Computed values

With r²SCAN+U, we obtain for orthorhombic VOCl (vanadium(III) oxychloride) in No. 59 a shear modulus of 22 GPa and a Young's modulus of 53 GPa.
With DFT-PBE, we obtain for CrTiN2 in Pmm2 a shear modulus of 231 GPa and a Young's modulus of 554 GPa.
Calculations on trigonal Cs2HfF6 (cesium hexafluorohafnate) in No. 164 with r²SCAN+rVV10 yield a shear modulus of 15 GPa and a Young's modulus of 37 GPa.
With DFT-r2SCAN, we obtain for Li3Ta3Pd2Pt4 in Cm a shear modulus of 48 GPa and a Young's modulus of 122 GPa.
Calculations on tetragonal TiTa2Ge2 in No. 127 (spin polarization neglected) with DFT-r2SCAN yield a shear modulus of 111 GPa and a Young's modulus of 278 GPa.
Calculations on triclinic CsPdF5 in No. 2 (spin polarization neglected) with r²SCAN+rVV10 yield a shear modulus of 11 GPa and a Young's modulus of 29 GPa.
With DFT-PBE, we obtain for monoclinic Hf2NiCu in No. 6 (spin polarization neglected) a shear modulus of 44 GPa and a Young's modulus of 120 GPa.
Calculations on tetragonal NiOs2Ir2 in No. 139 (spin polarization neglected) with DFT-r2SCAN yield a shear modulus of 209 GPa and a Young's modulus of 524 GPa.
With DFT-r2SCAN, we obtain for rhombohedral LuSc2Pt4In in No. 160 a shear modulus of 31 GPa and a Young's modulus of 86 GPa.
Calculations on hafnium lead carbide MAX phase with DFT-r2SCAN yield a shear modulus of 82 GPa and a Young's modulus of 205 GPa.
With r²SCAN+rVV10, we obtain for orthorhombic BaSrAuN in No. 63 a shear modulus of 21 GPa and a Young's modulus of 56 GPa.
With r²SCAN+rVV10, we obtain for trigonal BiAl2AsO6 in No. 147 a shear modulus of 34.4 GPa and a Young's modulus of 84.5 GPa.
With DFT-PBE, we obtain for rhombohedral Y2Cu9Al8 in No. 166 a shear modulus of 52 GPa and a Young's modulus of 135 GPa.
With DFT-r2SCAN, we obtain for monoclinic BaSc2OF6 in No. 6 a shear modulus of 41 GPa and a Young's modulus of 109 GPa.
Calculations on BaSr2Ti2O7 in I4/mmm with DFT-r2SCAN yield a shear modulus of 90 GPa and a Young's modulus of 226 GPa.
With DFT-r2SCAN, we obtain for orthorhombic ZrIrGe in No. 62 a shear modulus of 96.9 GPa and a Young's modulus of 250 GPa.
With DFT-r2SCAN, we obtain for tetragonal Li2CuAg2Al in No. 139 a shear modulus of 28 GPa and a Young's modulus of 73 GPa.
With DFT-r2SCAN, we obtain for hexagonal LiIr3 in No. 194 a shear modulus of 80 GPa and a Young's modulus of 218 GPa.
Calculations on HfReC2 in P63/mmc with DFT-PBE yield a shear modulus of 123 GPa and a Young's modulus of 325 GPa.
Calculations on tetragonal VMnRhGa in No. 119 with DFT-r2SCAN yield a shear modulus of 62 GPa and a Young's modulus of 164 GPa.
With DFT-r2SCAN, we obtain for γ′-trinickel aluminide a shear modulus of 102 GPa and a Young's modulus of 261 GPa. Experiment gives it a shear modulus of 77.3 GPa (L1_2) and a Young's modulus of 203.1 GPa (L1_2).
With DFT-r2SCAN, we obtain for BiCdO2Cl in P21/m a shear modulus of 20 GPa and a Young's modulus of 52 GPa.
With DFT-r2SCAN, we obtain for cubic VRu3C in No. 221 a shear modulus of 165 GPa and a Young's modulus of 413 GPa.
Calculations on orthorhombic FeO(OH) (ferric oxyhydroxide) in No. 43 with r²SCAN+U yield a shear modulus of 97 GPa and a Young's modulus of 242 GPa.
Calculations on orthorhombic DyPdGa2 in No. 63 with DFT-PBE yield a shear modulus of 48.1 GPa and a Young's modulus of 124 GPa.
With DFT-r2SCAN, we obtain for orthorhombic YZr2CuGa2 in No. 63 (spin polarization neglected) a shear modulus of 47 GPa and a Young's modulus of 122 GPa.
Calculations on chalcopyrite LiInTe2 in I-42d with r²SCAN+rVV10 yield a shear modulus of 11.5 GPa and a Young's modulus of 30 GPa.
With DFT-r2SCAN, we obtain for hexagonal Sc3Al in No. 194 a shear modulus of 45 GPa and a Young's modulus of 111 GPa.
Calculations on HfCo3Be2 in P6/mmm with DFT-PBE yield a shear modulus of 83.6 GPa and a Young's modulus of 217 GPa.
With DFT-r2SCAN, we obtain for FeB-type titanium monosilicide a shear modulus of 106 GPa and a Young's modulus of 259 GPa. When it is measured, the Young's modulus is 214.84 GPa.
Calculations on monoclinic PbHf(PO4)2 in No. 12 with r²SCAN+rVV10 yield a shear modulus of 42 GPa and a Young's modulus of 105 GPa.
Calculations on ScPtGe in Pnma with DFT-r2SCAN yield a shear modulus of 52.9 GPa and a Young's modulus of 142 GPa.